Relaxed structures from a DFT study of the reaction O-H* + InMe3 → O-InMe2* + CH4 (first ligand exchange) on chlorinated α-Al2O3(0001), with 5.1 terminal Cl and 5.1 bridging OH per nm²

They can include metastable forms, forms that only their symmetry keeps from distorting, and reference structures, such as a clean host or a free molecule. Many lattices were held, and may come from another functional. Learned potentials proposed many of the starting structures, and made any amorphous part.

A slab (56 Al, 2 C, 14 Cl, 19 H, 1 In and 84 O atoms), relaxed in r2SCAN+rVV10 with the first 49 atoms held:
176
Lattice="12.5758 0 0 -6.2879 10.891 0 0 0 27.5" pbc="T T F"
Cl 7.958 1.451 6
Cl 3.473 2.996 6
Cl -1.035 4.543 6
Cl 7.07 6.114 6
Cl 2.557 7.667 6
Cl -1.926 9.218 6
Cl 6.163 10.778 6.001
H 1.761 1.189 7.833
H 9.84 2.75 7.829
H 5.354 4.301 7.833
H 0.86 5.86 7.831
H -3.632 7.416 7.831
H 4.453 8.972 7.831
H -0.038 10.528 7.832
Al 7.937 1.525 8.087
Al 3.446 3.079 8.087
Al -1.046 4.635 8.087
Al 7.04 6.192 8.087
Al 2.547 7.748 8.087
Al -1.944 9.303 8.087
Al 6.141 10.86 8.087
O 1.212 1.088 8.631
O 9.296 2.645 8.631
O 4.805 4.2 8.631
O 0.312 5.756 8.629
O -4.177 7.312 8.631
O 3.905 8.868 8.629
O -0.585 10.424 8.63
O 10.987 0.624 8.8
O 3.785 1.535 8.829
O 6.496 2.179 8.801
O -0.706 3.09 8.828
O 2.005 3.735 8.8
O 7.378 4.646 8.828
O -2.487 5.291 8.801
O 2.886 6.202 8.827
O 5.598 6.847 8.8
O -1.605 7.758 8.828
O 1.106 8.403 8.801
O 6.479 9.314 8.828
O -3.385 9.958 8.801
O 1.988 10.87 8.827
Al 5.338 1.126 9.641
Al 0.847 2.682 9.64
Al 8.931 4.238 9.641
Al 4.44 5.794 9.639
Al -0.051 7.35 9.64
Al -4.543 8.906 9.64
Al 3.542 10.462 9.64
Al 2.735 0.52 9.984
Al 10.816 2.076 9.982
Al 6.325 3.632 9.984
Al 1.836 5.189 9.984
Al -2.658 6.743 9.98
Al 5.426 8.299 9.982
Al 0.94 9.857 9.989
O 4.315 0.077 10.884
O 6.746 0.55 10.921
O 9.604 0.961 10.923
O -0.185 1.635 10.873
O 2.251 2.104 10.903
O 5.125 2.52 10.922
O 7.893 3.192 10.882
O 10.333 3.659 10.903
O 0.623 4.079 10.917
O 3.407 4.747 10.879
O 5.842 5.214 10.905
O 8.708 5.632 10.919
O -1.084 6.31 10.881
O 1.356 6.774 10.916
O 4.218 7.186 10.917
O 7.006 7.858 10.871
O -3.127 8.322 10.912
O -0.271 8.743 10.929
O 2.503 9.416 10.889
O 4.944 9.883 10.901
O -4.759 10.3 10.914
Al 12.559 0 11.726
Al 8.071 1.566 11.747
Al 3.584 3.112 11.728
Al -0.919 4.671 11.723
Al 7.166 6.225 11.727
Al -1.805 9.338 11.735
Al 2.688 7.779 11.758
Al 0.912 2.586 12.232
Al 8.989 4.147 12.24
Al 4.499 5.696 12.241
Al 0.019 7.254 12.238
Al -4.471 8.811 12.227
Al 3.598 10.372 12.238
Al 5.412 1.024 12.259
O 3.856 1.64 13.025
O -0.629 3.176 13.041
O 6.57 9.411 13.028
O -3.139 9.822 13.044
O 8.337 0.089 13.073
O 11.219 0.491 13.055
O 1.086 0.954 13.088
O 6.716 2.032 13.116
O 9.161 2.512 13.077
O 2.233 3.606 13.055
O 4.678 4.07 13.104
O 7.446 4.742 13.052
O -2.254 5.164 13.054
O 0.186 5.625 13.096
O 2.967 6.31 13.063
O 5.83 6.714 13.052
O 8.275 7.189 13.092
O -1.493 7.861 13.103
O 1.318 8.263 13.099
O 3.776 8.733 13.071
O -0.669 10.284 13.14
Al 2.668 0.525 13.97
Al 10.725 2.061 13.991
Al 6.242 3.629 14.047
Al 1.766 5.19 13.986
Al -2.737 6.75 14
Al 5.349 8.292 13.958
Al 0.933 9.835 14.041
Al 3.622 3.028 14.311
Al -0.853 4.563 14.302
Al 7.226 6.136 14.315
Al -1.75 9.293 14.331
Al -6.227 10.802 14.316
Al 8.113 1.5 14.351
Al 2.736 7.758 14.39
O 9.659 1.052 15.126
O -2.009 3.517 15.144
O 0.69 4.172 15.145
O 8.778 5.742 15.13
O 5.192 9.727 15.117
O -4.673 10.388 15.146
O 4.152 0.03 15.22
O 2.461 1.979 15.16
O 5.135 2.621 15.169
O 6.069 5.102 15.189
O 1.593 6.629 15.187
O 4.301 7.291 15.152
O -2.888 8.223 15.195
O 6.945 0.44 15.329
O 7.78 3.095 15.316
O 3.255 4.621 15.328
O -1.241 6.148 15.33
O 6.863 7.729 15.308
O -0.208 8.878 15.308
O 2.338 9.322 15.331
O -0.326 1.475 15.362
Al 0.128 7.218 15.841
Al 3.719 10.356 15.787
Al 1.013 2.618 15.872
Al 9.136 4.196 15.856
Al 4.611 5.738 15.879
Al -4.367 8.833 15.875
H -2.741 10.781 15.967
Al 5.478 1.189 16.111
H 2.713 4.501 16.13
H -1.758 5.991 16.149
H 6.293 7.643 16.094
H 11.732 1.265 16.174
H 7.299 2.903 16.207
In 0.721 9.988 17.168
H 4.043 0.751 17.727
H -1.974 9.921 17.694
Cl 6.573 2.362 17.771
Cl 4.27 10.816 17.798
C -1.436 10.876 17.75
Cl 9.474 4.525 17.905
Cl 1.137 2.728 17.965
Cl 4.486 5.806 17.971
Cl -0.057 7.232 17.954
Cl -4.522 8.809 17.969
H 5.22 0.118 18.77
H 2.36 9.089 19.125
C 1.565 9.829 19.124
H 1.932 10.81 19.415
H 0.727 9.506 19.742
